Calculated properties

When AgCu2PSe4 [I-42m, #121] is calculated with r²SCAN, the occupied Se 4p band center relative to the valence band maximum is -3.82 eV.
When CsEuAsS3 [P21/c, #14] is calculated with r²SCAN+rVV10, the occupied As 4s band center relative to the valence band maximum is -12.38 eV, the n(As 4p) per atom summed over filled states is 2.8, the n(S 3p) per atom summed over filled states is 4.7 and the occupied S 3p band center relative to the valence band maximum is -3.98 eV.
We ran r²SCAN+rVV10 on AgPbBiSe3 [P21/m, #11] and found that its occupied Bi 6s band center relative to the valence band maximum is -10.36 eV, its n(Bi 6p) per atom summed over filled states is 2.3, its n(Se 4p) per atom summed over filled states is 4.6 and its occupied Se 4p band center relative to the valence band maximum is -2.29 eV.
We ran r²SCAN+rVV10 on RbAuZrS3 [P21/m, #11] and found that its occupied S 3p band center relative to the valence band maximum is -3.17 eV.
When Rb3InS3 [C2/m, #12] is calculated with r²SCAN+rVV10, the occupied S 3p band center relative to the valence band maximum is -0.85 eV.
When PbOsBr6 [C2/c, #15] is calculated with r²SCAN+rVV10, the occupied Br 4p band center relative to the valence band maximum is -2.78 eV.
We ran r²SCAN+rVV10 on hexagonal ZnIn2S4 [P63mc, #186] and found that its occupied S 3p band center relative to the valence band maximum is -3.16 eV.
When Ag2GeBr4 [Fdd2, #43] is calculated with r²SCAN+rVV10, the occupied Br 4p band center relative to the valence band maximum is -2.74 eV.